DFT results

compound; symmetry; case; functional; remark; result
D019 Mg₃Sn; -; r2SCAN-relaxed structure; LAK; -; mean Fermi velocity vF 9.41 ×10⁵ m/s
hydroxyl-terminated α-Al₂O₃(0001), 15.3 bridging OH per nm²; -; "reaction O-H* + O-Zr(C5H5)(NMe2)2* → (O)2Zr(C5H5)(NMe2)* + HNMe2 (later ligand exchange; following O-H* + ZrCp(NMe2)3 → O-Zr(C5H5)(NMe2)2* + HNMe2; the grafted Zr is bonded to one O and two OH of the surface), surface cell area 1.37 nm²"; ωB97M-V//r²SCAN+rVV10; "r2SCAN+rVV10 missed its lab check on barriers; no saddle was found"; energetic span of the reaction path, desorption included (largest rise from any state to a later one) 0.57 eV
clean (0001) surface of ruthenium; -; "N atom (in C6H14N; bonded to 2 C, and to Ru of the surface) of the adsorbed product of the step SiH3(NiPr2) → SiH3* + NiPr2*, at a coverage of 0.99/nm²"; RPBE ΔSCF on r²SCAN+rVV10 geometries; "not checked against measurements; the product may have lower forms"; vacuum-referenced N 1s BE shift (adsorbate-free substrate's work function added) from the gas-phase SiH₃(NiPr₂) value for N with bonds to 2 C and Si -1.49 eV
polar o-phase of HfO₂ (Pca2₁); -; coherent (nucleation-free) switching through Pbcm, oxygen shifting across the cation planes, (111) film, +1% biaxial strain; r2SCAN; "the same calculation in r2SCAN+rVV10 missed its lab check; real films switch at far lower fields"; "Ec (intrinsic, max. path slope, forward) 18.7 MV/cm; backward-switching intrinsic Ec, from the steepest gradient of the energy–polarization path 18.7 MV/cm"
CuAl2; I4/mcm; free-standing 1 nm diameter [100] nanowire, 33 atoms per repeat, as Al22Cu11; PBEsol on rescaled r²SCAN geometries; partly reconstructed from the ideal cut; Fermi-level DOS per atom 0.299 states/(eV atom)
the Σ3 (110)/(114)[1-10] asymmetric tilt grain boundary in fcc Ag; -; -; r2SCAN; not checked against measurements; interfacial work of separation 1.85 J/m^2
cobalt monoaluminide; Pm3̄m, no. 221; free-standing (111) nanofilm (thickness 3.02 nm), 37 atomic planes, both outermost planes Al, [12̄1] transport at 300 K; PBEsol; not checked against measurements; "width-normalized ballistic conductance 16.3 G₀/nm; ballistic Landauer conductance per cross-sectional area G/A 0.419 ×10¹⁵ S/m²; (G_bal/A)/(G_bal/A)_bulk 0.937; conductivity ratio σ/σ_bulk assuming equal, constant relaxation times 0.709"
adsorbed La atom on Si-terminated LaSi₂(101) (ThSi₂ type); -; non-reconstructed surface; PBEsol + transition-state theory with r²SCAN vibrations; "the same calculation in r2SCAN missed its lab check on pure metals' adatoms; its lowest form is Si vacancy plus Si adatom plus La adatom; a lower path may exist; a lower form of the defect may exist; another, rearranged cut of this plane is lower; this ideal face wouldn't be stable in equilibrium"; "log10 of the surface-defect hopping diffusivity in cm²/s at 300 °C, parallel to [010] -19.1; log₁₀ δD (surface mass transport, cm³/s, 100 °C, along [010], stoichiometric) -38.5; log₁₀ δD (surface mass transport, cm³/s, 300 °C, along [010], stoichiometric) -28.7; log₁₀ δD (surface mass transport, cm³/s, 400 °C, along [010], stoichiometric) -25.9"
amorphous gallium zinc oxide with an atomic Ga:Zn ratio of 5:1; -; O atom (bonded to 3 Ga at 1.87 to 1.96 Å), quenched structure 1, no defects; r²SCAN with semicore states; "such values missed their lab check; a learned potential made the glass"; NQCC C_Q for ¹⁷O 5.44 MHz
single Ru adatom on the Mo(110) surface alloy with 25 at.% Bi in the outermost layer; -; -; r²SCAN+rVV10; "this method missed its lab check on metal adatoms; the adatom is metastable, as it's lower once it enters or rearranges the surface; the adatom is partly embedded, or the surface buckles under it; the added element's arrangement is assumed"; atomic adsorption energy with respect to the isolated atom (negative means binding) -5.182 eV
gas-phase reaction PMe2Br → PMe2 + Br; -; -; PBE0-D3(BJ); -; "P-L bond length in the reactant (L = leaving ligand, bound through Br) 2.245 Å; total bond order to the leaving ligand (Wiberg-Mayer analysis) 0.90; relaxed force constant of the breaking bond 200 N/m; atoms-in-molecules (AIM) charge on the leaving ligand in the reactant -0.44 e; electronic bond dissociation energy without fragment relaxation 313 kJ/mol"
amorphous indium zinc oxide with an atomic In:Zn ratio of 1:1; -; "O atom (bonded to 1 In and 2 Zn; 2.82 Å from the defect) at an O vacancy holding one H (charge -1; as H on metal; the missing O was bonded to 2 In and 1 Zn; nearest metals In at 1.9 Å, Zn at 2.1 Å, In at 2.2 Å, In at 3.2 Å and Zn at 3.6 Å)"; r2SCAN; "not checked against measurements; a learned potential made the glass; the structure isn't a minimum in HSE06; it may ionize in a larger cell; metals trap two of the electrons, and in HSE06 such forms are almost never as stable as charge +1; without the cell's charged background, about 0.2 eV higher per unit of positive charge; with the core hole its sign may differ"; "initial-state oxygen 1s core-electron binding energy minus its mean value in the film without defects -0.23 eV; O 1s binding energy shift in the initial-state approximation, relative to the same atom without the defect 0.13 eV"
Al(C₂H₅)F₂ on the Al/Ir-terminated (110) surface of IrAl; -; -; rev-vdW-DF2; -; "change in zero-point energy upon adsorption 0.02 eV; q_ads (Bader) -0.29 e; work function change upon adsorption at one adsorbate per 1.02 nm² -0.09 eV; highest harmonic vibrational frequency of the adsorbate 2979 cm⁻¹"
lithium metatantalate; R3c, no. 161; LiNbO₃-type, uniaxial tension along [21̄1̄0], other stress components relaxed; RPBE; the same calculation in r2SCAN missed its lab check; theoretical tensile strength, taken at the first true-stress peak 7.56 GPa
the gas-phase reaction TaF5 → TaF4 + F; -; -; optB88-vdW//PBE0-D3(BJ); -; ΔH_298K of reaction 598.2 kJ/mol
gas-phase reaction Lu(OMe)3 → Lu(OMe)2 + OMe; -; -; ωB97M(2)//PBE0-D3(BJ); not checked against measurements; bond dissociation enthalpy, ΔH_298 432.2 kJ/mol
bare Au(111); -; ordered monolayer of the thiol C18H38S (R-SH → RS* + ½ H2, R = octadecyl); r²SCAN+rVV10 on rev-vdW-DF2 geometries; "this kind of calculation missed its lab check; without the metal adatoms that real thiolates bind; without the herringbone reconstruction"; SAM packing density with the lowest energy per adsorbate (3.92 vs 4.58 vs 5.49) 3.92 molecules/nm²
fluorinated anatase TiO2(101), with 10.3 F per nm²; -; reaction Ti(CH3)2* + 2 F* → Ti vacancy + TiF2(CH3)2(g) at a top Ti atom (originally bonded to 4 O and 2 F), 1.16 nm² cell; ωB97M-V//r²SCAN+rVV10; "not checked against measurements; a state may be metastable"; energy required for desorption of the etch product 3.40 eV
PF₃ on Co(0001); -; 0.85 nm² surface supercell; optB88-vdW//rev-vdW-DF2; not checked against measurements; "ΔE_ads per adsorbate (mean, 1.2 nm^-2, negative = exothermic) -1.48 eV; ΔE_ads per adsorbate (mean, 2.4 nm^-2, negative = exothermic) -1.51 eV; ΔE_ads per adsorbate (mean, 3.5 nm^-2, negative = exothermic) -1.54 eV; ΔE_ads per adsorbate (mean, 4.7 nm^-2, negative = exothermic) -1.57 eV; ΔE_ads per adsorbate (mean, 5.9 nm^-2, negative = exothermic) -1.10 eV"
isolated system of one neutral rhodium atom and one neutral xenon atom; -; lowest-energy electronic solution found, head-on encounter, energy as ECM; scalar-relativistic PBE0; not checked against measurements; "closest-approach distance at 1 eV 2.142 Å; closest-approach distance at 3 eV 1.984 Å; closest-approach distance at 10 eV 1.756 Å; closest-approach distance at 30 eV 1.507 Å; closest-approach distance at 100 eV 1.230 Å; closest-approach distance at 300 eV 0.981 Å"
gas-phase dissociation SnHEt2 → SnEt2 + H; -; -; PBE0-D3(BJ)//ωB97X-D3(BJ); not checked against measurements; bond dissociation energy (BDE) at 0 K 1.98 eV
amorphous indium gallium oxide with an atomic In:Ga ratio of 1:1; -; "O atom (bonded to 1 In and 2 Ga; 3.93 Å from the defect) at an O vacancy holding one H (charge +1; as H on metal; the missing O was bonded to 1 In and 2 Ga; nearest metals Ga at 1.8 Å, Ga at 2.2 Å, In at 2.5 Å, Ga at 2.8 Å and In at 3.6 Å)"; r2SCAN; "not checked against measurements; a learned potential made the glass; without the cell's charged background, about 0.2 eV higher per unit of positive charge; with the core hole its sign may differ"; "initial-state oxygen 1s core-electron binding energy minus its mean value in the film without defects 0.16 eV; O 1s binding energy shift in the initial-state approximation, relative to the same atom without the defect 0.07 eV"
the reaction CH2C* → CH2* + C* on Ni(111); -; -; rev-vdW-DF2; -; "breaking C–C bond length in the transition state 2.01 Å; ν_imag of the transition state (magnitude, slab frozen) 409 cm⁻¹; net QTAIM charge on the adsorbate in the transition state -0.72 e; zero-point energy contribution to the forward activation barrier -0.11 eV"
Si-O bond breaking by H₃PO₄(aq) plus H₃O⁺(aq) in SiO₂ modeled as a Si(OH)₃-OSiH₃ cluster; -; 1 M pre-complexed etchant, +3 explicit H2O, associative route, alternative to the lowest route found; ωB97M-V/C-PCM//B3LYP-D4; this method missed its lab check; activation free energy at 25 °C (largest rise from the reactants or any earlier minimum) 75.0 kJ/mol